{"formula": "CaMg2VO4", "sg": "Cmmm", "xc": "PBEsol+U", "remark": "not the ground state", "largest on-site spin moment [μ_B]": 2.640, "Mg₃VO₄–Ca₃VO₄ mixing energy (Cmmm endmembers as reference) [meV atom⁻¹]": 60.39}
{"formula": "chromium diarsenide", "sg": "P6₃/mmc, No. 194", "xc": "r²SCAN-L", "volume [Å³ per atom]": 17.4}